Simulation summary

Crystal & Symmetry & System & experimental value & Theory & Calculated VBM–CBM gap [eV] \\
\hline
Ta$_2$Au & C2/m, No. 12 & constrained to the V$_2$Au lattice & - & HSE06 & 0.00 \\
Ta$_5$WCr$_4$ & P4/mmm, No. 123 & under 3 GPa & - & HSE06 & 0.00 \\
Ca$_5$Au$_2$ & C2/c, No. 15 & -3.6% strain applied along the [010] axis & - & v2-sregTM & 0.00 \\
Mg2Cd2S3Te & R3m & - & - & revM11 & 6.52 \\
Ca$_2$LaInS$_4$ & P2/m, No. 10 & ε$_{biax}$ = +1.2% in the (001) plane & - & HSE06 & 0.51 \\
TiAu$_4$ & I4/m, No. 87 & +1.5% strain applied along the [100] axis & - & MS-B86bl & 0.00 \\
NbMo$_6$ & R-3m, No. 166 & +2.4% (0001) biaxial strain, out-of-plane dimension fixed & - & PBEsol & 0.00 \\
4Hb-TaSe2 & P63/mmc & -1.6% uniaxial strain along [11-20] & unstrained TaSe2 (2H, P63/mmc): band gap = 0 eV (a metal, no gap) & rev-vdW-DF2 & 0.00 \\